At the B2GP-PLYP-D3(BJ)//ωB97X-D3(BJ) level, the RuH(CO) + H⁺ + 2e⁻ channel in the electron ionization of gas-phase RuH2(CO) (remark: not checked against measurements) shows an Eth (thermochemical, 0 K) of 16.45 eV.
At the B2GP-PLYP-D3(BJ)//ωB97X-D3(BJ) level, the electron-induced dipolar dissociation of gaseous La(OH)2 into La(OH)⁺ and OH⁻ (remark: not checked against measurements) shows an Eth (thermochemical, 0 K) of 8.88 eV.
At the PBE0-D3(BJ)//ωB97X-D3(BJ) level, the reaction CrOBr3(g) + e⁻ → CrOBr2⁻(g) + Br(g) (remark: not checked against measurements) shows an Eth (thermochemical, 0 K) of -1.38 eV.
At the CCSD(T)//ωB97X-D3(BJ) level, the gas-phase ion-pair formation e⁻ + TiCl(NH3) → Ti(NH3)⁺ + Cl⁻ + e⁻ (remark: not checked against measurements; a ground state's spin is unsure) shows an Eth (thermochemical, 0 K) of 6.61 eV.
According to CCSD(T)//ωB97X-D3(BJ), the gas-phase dissociative ionization e⁻ + C3H8 → nPr⁺ (rearranged) + H + 2 e⁻ (parent molecule: propane) has an Eth (thermochemical, 0 K) of 11.57 eV.
According to CCSD(T)//ωB97X-D3(BJ), dissociative electron capture by gaseous AlFBr to give AlF + Br⁻ (remark: not checked against measurements) has an Eth (thermochemical, 0 K) of -1.10 eV.
At the ωB97M-V//ωB97X-D3(BJ) level, the reaction TaCl4(O2CH)(g) + e⁻ → TaCl3(O2CH)⁻(g) + Cl(g) (remark: not checked against measurements; a ground state's spin is unsure) shows an Eth (thermochemical, 0 K) of 2.00 eV.
At the PBE0-D3(BJ)//ωB97X-D3(BJ) level, the gas-phase dissociative ionization e⁻ + W(CO)5(CNMe) → W(CO)4(CNMe) + CO⁺ + 2 e⁻ (CNMe: methyl isocyanide) (remark: not checked against measurements) shows an Eth (thermochemical, 0 K) of 16.03 eV.
At the B2GP-PLYP-D3(BJ)//ωB97X-D3(BJ) level, electron attachment to an isolated SiCl(NCO) molecule with dissociation into neutral SiCl and the NCO⁻ anion (remark: not checked against measurements) shows an Eth (thermochemical, 0 K) of 1.22 eV.
At the CCSD(T)//ωB97X-D3(BJ) level, the gas-phase dissociative ionization e⁻ + Ti(O)H → TiH⁺ + O + 2 e⁻ (remark: not checked against measurements; some of this molecule's thresholds have a large triples correction) shows an Eth (thermochemical, 0 K) of 13.82 eV.
According to B2GP-PLYP-D3(BJ)//ωB97X-D3(BJ), dissociative electron capture by gaseous VCl4 to give VCl3 + Cl⁻ (remark: not checked against measurements) has an Eth (thermochemical, 0 K) of -0.17 eV.
At the PBE0-D3(BJ)//ωB97X-D3(BJ) level, the gas-phase dissociative electron attachment e⁻ + MoSF → MoS⁻ + F (remark: not checked against measurements) shows an Eth (thermochemical, 0 K) of 3.93 eV.